At the r²SCAN level, ZnGeWO6 [P312] shows a mass density of 7.21 g/cm³, an energy relative to the most stable decomposition products of 136 meV/atom and a cohesive energy of 5.27 eV per atom.
According to r²SCAN, MoO3 [C2, No. 5] has a mass density of 3.95 g/cm³ and a cohesive energy of 5.54 eV per atom. Experimentally, MoO3 (molybdite, orthorhombic, Pnma) has a density of 4.692 g/cm³ (294 K). Experimentally, MoO3 (rhombic, Pnma) has a cohesive energy of 5.5367 eV per atom (0 K).
According to r²SCAN, Ta2WAu [P4/nmm, No. 129] has a mass density of 17.98 g/cm³, an energy relative to the most stable decomposition products of 18 meV/atom, a cohesive energy of 6.92 eV per atom and a density of states at the Fermi energy of 0.52 per eV per atom.
At the r2SCAN+rVV10 level, Rb2SeS4 [C2] shows a mass density of 2.71 g/cm³, an energy relative to the most stable decomposition products of 72 meV/atom and a cohesive energy of 3.04 eV per atom.
According to r²SCAN, NaMg3Ga3Te8 [P-4] has a mass density of 4.38 g/cm³, an energy relative to the most stable decomposition products of 46 meV/atom and a cohesive energy of 2.92 eV per atom.
At the r²SCAN level, Hf3In2B4 [C2/m, No. 12] shows a mass density of 10.64 g/cm³, an energy relative to the most stable decomposition products of 66 meV/atom, a cohesive energy of 6.14 eV per atom and a density of states at the Fermi energy of 0.29 per eV per atom.
According to r²SCAN, Ta8W6Mo2PtC8N7 [P-6m2] has a mass density of 14.84 g/cm³, an energy relative to the most stable decomposition products of 45 meV/atom, a cohesive energy of 7.64 eV per atom and a density of states at the Fermi energy of 0.18 per eV per atom.
At the r2SCAN+rVV10 level, ZrSn2N4 [P4122] shows a mass density of 6.85 g/cm³ and a cohesive energy of 5.15 eV per atom.
According to r2SCAN+rVV10, KTa6Ni30Cu6Te6 [Cmmm] has a mass density of 9.05 g/cm³, an energy relative to the most stable decomposition products of 8 meV/atom, a cohesive energy of 5.11 eV per atom and a density of states at the Fermi energy of 0.26 per eV per atom.
According to r2SCAN+rVV10, MgBeTe2 [I-42d, No. 122] has a mass density of 4.35 g/cm³, an energy relative to the most stable decomposition products of 37 meV/atom and a cohesive energy of 3.37 eV per atom.
According to r2SCAN+rVV10, Pt4AlTe4Br3 [P-3m1] has a mass density of 7.04 g/cm³, an energy relative to the most stable decomposition products of 181 meV/atom, a cohesive energy of 4.04 eV per atom and a density of states at the Fermi energy of 0.35 per eV per atom.
According to r²SCAN, MnRh4Ga3 [Fd-3m, No. 227] has a mass density of 10.31 g/cm³, an energy relative to the most stable decomposition products of -6 meV/atom, a cohesive energy of 4.93 eV per atom and a density of states at the Fermi energy of 0.17 per eV per atom.
According to r2SCAN+rVV10, Tb5Ag2Sb [Pna21] has a mass density of 8.86 g/cm³, an energy relative to the most stable decomposition products of 73 meV/atom and a density of states at the Fermi energy of 0.61 per eV per atom.
At the r²SCAN level, MnIrAl2 [I4/mmm, No. 139] shows a mass density of 9.15 g/cm³, an energy relative to the most stable decomposition products of 30 meV/atom, a cohesive energy of 5.10 eV per atom and a density of states at the Fermi energy of 0.31 per eV per atom.
At the r²SCAN level, Mo3Te2O15 [Cc, No. 9] shows a mass density of 5.31 g/cm³, an energy relative to the most stable decomposition products of 18 meV/atom and a cohesive energy of 4.80 eV per atom.
At the r2SCAN+rVV10 level, KCu2SbSe4 [I-42m, No. 121] shows a mass density of 4.87 g/cm³, an energy relative to the most stable decomposition products of 116 meV/atom and a cohesive energy of 3.23 eV per atom.